Simulation summary

1. the gas-phase dissociative electron attachment e⁻ + CoCl2(NCMe) → CoCl2⁻ + MeCN, NCMe: acetonitrile: CCSD(T)//ωB97X-D3(BJ) (remark: not checked against measurements) 0 K thermochemical limit for the reaction -1.55 eV
2. α-quartz SiO$_2$, silicon-site tin complexed with silicon-site magnesium, charge -1, spin 1/2, about C1 symmetry: hybrid DFT (HSE06) (remark: HSE06, which gave the structure, may spread the hole too far) total magnesium spin population -0.01 electrons, total oxygen spin population 1.01 electrons, total silicon spin population 0.00 electrons, total tin spin population -0.01 electrons
3. *CH$_2$CHCH(CH$_2$)O + *O → *CH$_2$CCH(CH$_2$)O + *OH on Rh(100): harmonic transition-state theory on rev-vdW-DF2 (remark: this method missed its lab check on barriers) log10 of the forward rate constant in s⁻¹ at 200 °C, per site at unit coverages 0.7, log10 of the forward rate constant in s⁻¹ at 300 °C, per site at unit coverages 2.8, log10 of the forward rate constant in s⁻¹ at 400 °C, per site at unit coverages 4.3, log10 of the reverse rate constant in s⁻¹ at 300 °C, per site at unit coverages 3.9
4. zero-bias MIM junction of FE Hf$_{0.5}$Zr$_{0.5}$O$_2$(001) (Pca2_1) with Mo(110) on both sides, 8 cation planes thick, ordered alloy, bcc Mo strained to fit the film, single domain, polarization counted from cubic fluorite, with In in place of all the outermost cations and 1/2 O removed for each outermost cation at its top interface: r²SCAN+rVV10 (remark: not checked against measurements; an interface reacted) difference in electron barrier height averaged over both contacts (upward minus downward polarisation) -0.37 eV, net energy change on reversing the polarization from down to up -1.20 J m-2, top-electrode voltage at which both polarization states are equally stable (to first order) 1.41 V
5. one S atom on free-standing monolayer 1H-MoS2 with O in place of one S of the upper face: RPBE-D3(0) on r²SCAN+rVV10 geometries (remark: barely checked against measurements; a lower state that displaces an atom of the sheet isn't counted) E(host) + E(free atom) − E(host + atom) at the lowest-energy site 2.01 eV, deepest-site energy with respect to the adsorbed atom on the undefected layer 0.03 eV
6. (110) surface of silicon with every outermost atom terminated by a single hydrogen atom, etch step (*Si)(*SiH)SiBr2 → the surface without it + SiBr2(g) (SiBr2 leaving; once the site has reacted with 1 HBr), 1.25 nm² cell: HSE06-D3(BJ)//r²SCAN+rVV10 (remark: not checked against measurements) ΔE$_r$ with products still adsorbed 0.98 eV
7. fluorinated MgO(111), with 13.1 bridging F per nm², after adsorbing 4.4 HF per nm², removal of one surface atom as MgF2(g), 0.92 nm² cell: HSE06//r²SCAN+rVV10 (remark: not checked against measurements; a rebuilt layer, which a real surface needn't reach; an upper bound) ΔE$_{removal}$ at the most favorable site found, with any ligands drawn from the surface 4.63 eV
8. amorphous In-Ga-Zn oxide (In:Ga:Zn = 2:1:3), O atom (bonded to 1 In, 1 Ga and 2 Zn; 2.65 Å from the defect) at an O vacancy with one H 3.6 Å away (charge -1; as H on metal; the missing O was bonded to 1 In, 2 Ga and 1 Zn; the metals nearest to the vacant site are Ga at 1.3 Å, In at 1.7 Å, Zn at 2.7 Å, Ga at 3.1 Å and Zn at 3.3 Å): HSE06 on r²SCAN geometries (remark: such values missed their lab check; a learned potential made the glass; metals trap two of the electrons, and in HSE06 such forms are almost never as stable as charge +1; the sign means little, as η is near 1) ¹⁷O quadrupolar coupling constant C_Q -3.30 MHz
9. CuI [F-43m], in tension along [110], other stresses relaxed: DFT (r2SCAN) Young's modulus E in the linear elastic regime 45 GPa
10. P-4m2 phase of Si$_3$Ge with arsenic substituted for 1.04% of its silicon atoms (3.8×10²⁰ dopants per cm³), ordered alloy, periodic array of neutral dopants, site beside 2 Si and 2 Ge, at the undoped r2SCAN lattice, site symmetry mm2, no spin-orbit coupling: LAK on r²SCAN geometries (remark: not checked against measurements; another form is close in energy, and other methods may prefer it) free electrons per dopant 1
11. single-layer WSe$_2$ with an amorphous HfO$_2$ overlayer, O atom (bonded to 1 Hf at 1.78 Å; 0.0 Å from the defect's centre; 1.0 Å into the amorphous HfO2 from the interface) at an O dangling bond (backed by one Hf) (charge -1; 1.0 Å into the amorphous HfO2 from the interface) in a stack: HSE06 ΔSCF on HSE06+D3(BJ) geometries (remark: atoms' shifts narrowly missed their lab check; one small model of the interface) O 1s core-level shift with respect to the mean binding energy in the interior of a-HfO$_2$ without the defect -2.88 eV
12. the gas-phase oxidative addition Mo(EtCp)2 + CH3CH2I → Mo(C2H5)(EtCp)2I: ωB97X-D3(BJ) d(C–I) of the broken bond in the product 3.26 Å, BO_Mayer(C–I) of the broken bond in the product 0.00, newly formed Mo–C bond distance in the product 2.23 Å, Mayer bond order between the newly bonded Mo and C atoms in the product 0.94, newly formed Mo–I bond distance in the product 2.78 Å, Mayer bond order between the newly bonded Mo and I atoms in the product 0.96